ZrTiSn$_2$Se$_8$ (P3m1, #156), lead substitutional on tin (site 2 of 2), substituted fraction x = 1/6
functional: HSE06+D3(BJ)
calculated largest gap near E$_F$: 0.607 eV
calculated ε(lowest unoccupied) − ε(highest occupied): 0.607 eV